First-principles data

compound, space group, system, theory, remark, result
wurtzite InN, P63mc, "Zn on In's site, with chemical potentials relative to the elements of -0.03 eV for Zn and 0 eV for In", r2SCAN with HSE06 band edges, an unsure finite-size correction; not checked against measurements, formation energy with Fermi level at valence band top (charge 0) 2.17 eV; formation energy with Fermi level at valence band top (charge -1) 2.27 eV; formation energy with Fermi level in mid gap 1.93 eV
reaction cyclo[CH(SiCl)CHCHCHCH]* → cyclo[CH(Si)CHCHCHCH]* + Cl* on Ni/Si-terminated NiSi(010) (axes b < a < c), -, -, RPBE//rev-vdW-DF2, -, activation barrier from the adsorbed reactant 0.54 eV
Ti(CH2)(CH3) adsorbed on Si-terminated C54-TiSi2(111), -, -, rev-vdW-DF2, this method missed its lab check, "formation energy (against Ti(s), CH4(g) and H2(g)) 0.77 eV"
rutile SnO2, P42/mnm, Ca on Sn's site, r2SCAN with HSE06 band edges + a polaron self-interaction correction, the host's gap may be too narrow; the carriers probably lie mostly on the host's atoms, transition level above valence band (-1/-2) 1.50 eV; transition level below conduction band (-1/-2) 1.35 eV
InGaZnO4, P2/m, "Tc on Ga's site, Ga and Zn ordered in rows, charge +3, spin 1/2, about Cs symmetry, nucleus: In with 6 O at 2.11 to 2.37 Å, 3.7 Å from the atom with the most spin, mean of 2 alike", HSE06, the isotropic part lacks core polarization, principal ¹¹⁵In hyperfine value (smallest in size) 4.95 MHz; principal ¹¹⁵In hyperfine value (middle in size) 5.18 MHz; principal ¹¹⁵In hyperfine value (largest in size) 8.09 MHz
amorphous gallium zinc oxide with an atomic Ga:Zn ratio of 1:2, -, "O atom (bonded to 2 Ga and 2 Zn; 3.89 Å from the defect) at interstitial H (charge -1; as a hydroxyl; nearest metals Zn at 2.4 Å, Ga at 2.4 Å, Zn at 2.4 Å, Zn at 2.7 Å and Zn at 2.7 Å)", HSE06 on r2SCAN geometries, "such values missed their lab check; a learned potential made the glass; metals trap two of the electrons, and in HSE06 such forms are almost never as stable as charge +1", quadrupole coupling C_Q of ¹⁷O 0.94 MHz
single Ru adatom on the Cu(111) surface whose outermost layer is one-quarter Sn, -, -, transition-state theory on RPBE with r2SCAN+rVV10's prefactor, not checked against measurements; functionals disagree on its spin; the added element's arrangement is assumed, rate per path of hopping in the easiest direction (25 °C) 220000 s⁻¹; rate per path of hopping in the easiest direction (100 °C) 5.6e+06 s⁻¹; rate per path of hopping in the easiest direction (250 °C) 2.3e+08 s⁻¹; rate per path of hopping in the easiest direction (400 °C) 1.8e+09 s⁻¹
bare (001) face of GaAs with the β-type centered (4×4) reconstruction, -, "reaction CBr4(g) → CBr3* + Br* (dissociative adsorption) at the two atoms of one dimer (bare As and bare As), dimer at the centre of its block, simulation cell of 1.28 nm²", r2SCAN+rVV10, -, length of the new C-As bond in the product 2.03 Å; length of the new Br-As bond in the product 2.53 Å
reaction IrF2* + H* → IrF* + HF* on Ir(211) precovered with 3.7 N per nm², -, 1.09 nm² of surface per periodic cell, rev-vdW-DF2, -, Ir-F distance in the transition state (breaking bond) 2.09 Å; F-H distance in the transition state (forming bond) 1.36 Å; magnitude of the transition state's imaginary frequency (rigid slab) 644 cm-1; net Bader charge on the adsorbate in the transition state -0.19 e; zero-point correction to the forward barrier -0.06 eV
(01-12) InF3, -, "ligand transfer F* + BCl3 → Cl* + BFCl2, which hands Cl to a top In atom (originally bonded to 6 F; already with 1 Cl in place of as many F), simulation cell with a 1.17 nm² cross-section parallel to the surface", r2SCAN+rVV10, not checked against measurements, "adsorption energy before reaction (negative if bound) -1.29 eV; reaction energy (from the separated reactants to the separated products) -0.59 eV; reaction energy (from the separated reactants to the adsorbed products, before desorption) -2.07 eV; desorption energy of the gaseous product 1.48 eV"
clean AlN(10-10) surface, -, "surface Al atom (bonded to 3 N, and to S of the adsorbate; 0.1 Å below the adsorbate-free surface's top heavy atom) beside intact adsorbed EtSH, 1.08 nm⁻² coverage", HSE06 ΔSCF on r2SCAN+rVV10 geometries, "its lab check passed, but had no case like this; its calibration, in a metal, may not carry over; at best metastable, as a reacted form is lower", "core-level Al 2p3/2 binding energy (from the vacuum level of the adsorbate-free surface, calibrated to one measured line) 77.86 eV"
β-Si3N4(0001) surface terminated with 6.0 F and 6.0 NH per nm², -, "reaction Si* + F* + Si(CH3)3(OCH3)(g) → Si(OCH3)* + SiF(CH3)3(g) at a top Si atom (originally bonded to 3 N and 1 F), simulation cell with a 1.50 nm² cross-section parallel to the surface", ωB97M-V//r2SCAN+rVV10, not checked against measurements, reaction energy of the ligand's uptake -0.19 eV
isolated Sr⁰–Au⁰ atom pair, -, "ΔE = E_pair − ΣE_atom, lowest electronic state identified", scalar-relativistic r2SCAN, not checked against measurements, interaction energy (2.4 Å apart) -2.392 eV
substitutional Mn on Al sites at the NiAl(110)/O-terminated α-quartz SiO2(0001) coincidence interface, -, "solute occupying an Al site 3.5 Å from the interface plane, one per 1.74 nm², surface cells matched 15:8, rotated by 30°, SiO2 strained 2.9% and 0.8%", r2SCAN, "not checked against measurements; an idealized interface, with no sites tried inside the SiO2; the partner has distorted", segregation energy from a substitutional site in bulk NiAl (negative if bound) -0.02 eV
additional F atom in a-Ti35Si22N43, -, "zero-point energy omitted, average of the model structures", RPBE on rescaled r2SCAN geometries, "not checked against measurements; the glass itself settled at a site, which makes this unsure; a learned potential made the glass", "solution energy at the most stable site (per atom, from F2 gas) -3.75 eV"
reaction Mo(PhEt)2(g) + 16 HCOOH(g) → Mo(s) + 32 CO(g) + 26 H2(g), -, PhEt: ethylbenzene, optB88-vdW//rev-vdW-DF2, "this method missed its lab check, putting depositions too far uphill", electronic reaction energy 37.46 eV; reaction free energy with each gas at 1 bar (200 °C) 3.32 eV; reaction free energy with each gas at 1 bar (300 °C) -2.38 eV; reaction free energy with each gas at 1 bar (400 °C) -8.11 eV
"Ce-doped t-Hf0.5Zr0.5O2 (P42/nmc, 25% Ce on cation sites)", -, "no applied stress, one SQS realization with cell contents Hf12Zr12Ce8O64", HSE06, "not checked against measurements; the tetragonal cell is distorted, and is tetragonal only on average", calculated band gap (counting any defect levels) 3.93 eV
isolated Y⁰–Hg⁰ atom pair, -, "ΔE = E_pair − ΣE_atom, lowest electronic state identified", scalar-relativistic r2SCAN, not checked against measurements, interaction energy (2.4 Å apart) 0.862 eV; interaction energy (2.6 Å apart) 0.177 eV; interaction energy (2.8 Å apart) -0.165 eV; interaction energy (3 Å apart) -0.290 eV
"N-doped amorphous In-Zn-O (one N_O, In:Zn = 1:1)", -, "O site coordinated by two Zn (1.95, 2.08 Å) and two In (2.07, 2.14 Å) in the pristine host, Fermi level at CBM, relative to ½N2 and ½O2", DD-PBE0, "a learned potential made the glass; not checked against measurements, and a related check on crystals missed; a single hole may be bound too weakly; one site in one model", formation energy (charge 0) 4.94 eV
alpha-diantimony tritelluride, -, "magnesium interstitial (Mg_i), each chemical potential set to the energy per atom of the pure element", HSE06, an unsure finite-size correction; a lower state may be missing; not checked against measurements, formation energy with Fermi level in mid gap -0.56 eV; most stable charge with Fermi level in mid gap 2 e; formation energy with Fermi level at valence band top (charge +2) -0.99 eV
cubic aluminium arsenide (AlAs), F-43m, "under (111)[11-2] shear, all other stress components relaxed", r2SCAN, -, true shear stress (at 21% shear strain) 5.10 GPa; true shear stress (at 24.5% shear strain) 5.56 GPa; true shear stress (at 28% shear strain) 5.97 GPa; true shear stress (at 31.5% shear strain) 6.32 GPa; true shear stress (at 35% shear strain) 6.59 GPa; true shear stress (at 38.5% shear strain) 6.76 GPa
"model SiOCH: methylated a-SiO2, 2.8 Si-CH3 nm⁻², 1.4 OH nm⁻²", -, "reaction O-H* + RuCp2 → O-Ru(C5H5)* + CpH (RuCp2 = bis(cyclopentadienyl)ruthenium), in-plane cell area 1.45 nm², pressure of the gas 10 Pa", transition-state theory on ωB97M-V//r2SCAN+rVV10, not checked against measurements; one patch of a glass that a learned potential made; the slab may have a lower form, Arrhenius activation energy of desorption of the gaseous product (250 °C) 1.26 eV; log10 of the rate constant of desorption of the gaseous product in s⁻¹ (250 °C) 6.4
hexagonal molybdenum(IV) telluride, -, fluorine interstitial (F_i), r2SCAN+rVV10 with HSE06 band edges, a lower state may be missing, transition level above valence band (+1/-1) 0.21 eV; transition level below conduction band (+1/-1) 0.98 eV
gas-phase dissociative ionization e⁻ + Mo(NtBu)F2 → Mo(NtBu)F + F⁺ + 2 e⁻, -, -, PBE0-D3(BJ)//ωB97X-D3(BJ), not checked against measurements, thermochemical threshold energy at 0 K 22.64 eV